First-principles data

AM05 run on orthorhombic gallium orthotantalate (GaTaO4) (space group Pna21, orthorhombic), (010) face, 13.9 Å film finished: CBM depth below vacuum = 4.59 eV
HSE12s run on monoclinic Al2La8Sb2Se3S (space group C2/m, monoclinic) finished: theoretical bandgap energy = 0.00 eV
PBEsol run on trigonal MgCaS2O8 (space group P-3m1, trigonal) finished: volume = 12.3 Å³ per atom
r2SCAN run on β-cadmium(II) oxalate, C-site Ge (GeC), 1 in 8 finished: substitution energy E_sub = 0.92 eV
LDA run on elpasolite CrNaK2F6, Cr-site Sn (SnCr), 1 in 4 finished: net magnetic moment of the simulation cell (spin only) = 10 μ_B, maximum atom-resolved spin moment = 2.958 μ_B
PET-MAD-S 1.6+D3(BJ) (machine-learned potential) run on monoclinic Tl3Cs2I2Br3 (space group C2/m, monoclinic) finished: volume = 43.2 Å³ per atom
r2SCAN run on (010) orthorhombic ZnCd2SeTe2 surface (space group Cmc21, orthorhombic), 3.8 Å film finished: surface formation energy = 0.24 J/m²
PBEsol run on triclinic Zn4Hg2S3Se3 (space group P1, triclinic), neutral vacancy on the Zn sublattice (VZn) (site 1 of 4), 24-atom cell (remark: doubtful) finished: net magnetic moment of the simulation cell (spin only) = 0.404 μ_B, maximum atom-resolved spin moment = 0.058 μ_B
PBEsol run on monoclinic Ag2BaSiSe2Te2 (space group C2, monoclinic) (remark: without LO-TO splitting) finished: highest phonon wavenumber at q = 0 (without LO–TO splitting) = 402 cm-1
r2SCAN run on cubic SnPdRhHf (space group F-43m, cubic), neutral vacancy on the Sn sublattice (VSn), 32-atom cell, from the pure elements finished: ΔEf = 2.03 eV
r2SCAN+D3(BJ) run on 2H-vanadium(IV) selenide, neutral H interstitial (H_i), 24-atom cell finished: net magnetic moment of the simulation cell (spin only) = 6.981 μ_B, maximum atom-resolved spin moment = 1.102 μ_B
LDA run on trigonal Zn3PdY3Si2 (space group P31m, trigonal), neutral Zn on the Si site (ZnSi), 27-atom cell finished: density of states within about 0.4 eV of the Fermi energy = 0.480 states/eV per atom